Simulation summary

Task: estimate the DD-r2SCANH result for GaSeI (C2/m, No. 12) (on the lattice of AlSeI).
Answer: computed smallest direct gap 2.811 eV

Q: What does r2SCAN+D3(BJ) give for AgHfPO5 (C2/c)?
A: The mean electronic relative permittivity is 3.540 and the long-wavelength refractive index (mean over directions) is 1.881.

Task: estimate the DFT (r2SCAN) result for ZnPd3CuHf (R3m, No. 160) (on the lattice of HfMn3CuZn).
Answer: density of states within about 0.2 eV of the Fermi level 0.453 states/eV per atom

Q: What does r2SCAN+D3(BJ)-ATM give for ZnV2Zr3 (P4/mmm, No. 123) (remark: not the ground state; doubtful)?
A: The density of states within about 0.2 eV of the Fermi level is 1.476 states/eV per atom.

Q: What does DFT (PBEsol) give for TaMg3N3 (Cmcm, No. 63)?
A: The lowest optical phonon at the zone centre (negative if imaginary) is 17.67 cm⁻¹.

Q: What does r2SCAN+SOC give for LuInF4 (C2/c) (remark: doubtful: it includes the strain energy of another functional's geometry)?
A: The energy of formation is -3.47 eV/atom.

Q: What does DFT (PBEsol) give for Tl2CaGeSe4 (I-42m, No. 121)?
A: The hole mass (harmonic mean over directions) is 0.386 m_e, the elastic constant C11 is 43.70 GPa, the elastic constant C12 is 13.77 GPa, the elastic constant C13 is 20.55 GPa and the elastic constant C33 is 67.77 GPa.

Task: estimate the DFT (r2SCAN) result for ordered Sn0.4Si0.1Ge0.5 (Imm2, No. 44).
Answer: density 5.291 g/cm³, mean distance to the nearest neighbour 2.565 Å, lattice constant a 4.236 Å, lattice constant b 4.249 Å, lattice constant c 30.20 Å and mean distance from Si to its 4 nearest neighbours 2.485 Å

Task: estimate the hybrid DFT (HSE06) result for Al5Ti3 (Cmmm, No. 65).
Answer: computed band gap 0.00 eV

Q: What does DFT (PBEsol) give for Ga2In4P3As3 (Pmm2, No. 25)?
A: The transverse speed of sound in a polycrystal is 2.557 km/s and the elastic Debye temperature is 290.6 K.

Q: What does HSE06+D3(BJ) give for AsPTe3 (Cm, No. 8)?
A: The computed band gap is 0.43 eV.

Task: estimate the PET-OMat-S (machine-learned potential) result for AlIrTa (I4mm, No. 107) (remark: without LO-TO splitting).
Answer: top optical phonon 342 cm-1